formula & case & method & remark & result \\
\hline
Si–Si bond cleavage in SiH(SiH3)F-SiH3 (a cluster model of silicon) via acid hydrolysis with aqueous H3O⁺ & 3 additional explicit H₂O, etchant at 1 mol L⁻¹, associative reaction path & ωB97M-V/C-PCM//B3LYP-D4 & this method missed its lab check; the change with temperature is unreliable; probably too high, as the hydronium must stay beside the bond & per-bond log10 TST rate (rate in s⁻¹) for 1 M etchant at T = 80 °C -16.1; per-bond log10 TST rate (rate in s⁻¹) for 1 M etchant at T = 160 °C -12.7 \\
the aqueous oxidation of the Ge-H bond of GeH(GeH3)2-H (a cluster model of germanium) by Br2 & 3 further explicit waters, etchant at 1 mol/L, one-step oxidation & PBE0-D3(BJ)/SMD//B3LYP-D4 & this method missed its lab check; the change with temperature is unreliable; rough, as its top isn't a saddle; ωB97M-V's barriers for Ge and SiGe are far above those from measured etch rates & per-bond log10 TST rate (rate in s⁻¹) for 1 M etchant at T = 80 °C 6.8 \\
Si-O bond-breaking step in the wet etch of Si(CH3)(OH)2-OSi(OH)3 (low-k organosilicate glass cluster model) by aqueous HF with HCl & 3 additional explicit water molecules, 1 M preassociated etchant, associative pathway & ωB97M-V/C-PCM//B3LYP-D4 & this method missed its lab check; the change with temperature is unreliable & log10 of the Eyring rate constant per bond (s⁻¹) at 80 °C and 1 M preassociated etchant 4.9 \\
the aqueous cleavage of the Ge-O bond of Ge(OH)-OGeOH (a cluster model of GeO) by HF & 3 further explicit waters, etchant at 1 mol/L, associative path & r2SCAN-D4/SMD//B3LYP-D4 & this method missed its lab check; the change with temperature is unreliable; rough, as its top isn't a saddle & per-bond log10 TST rate (rate in s⁻¹) for 1 M etchant at T = 80 °C 8.6 \\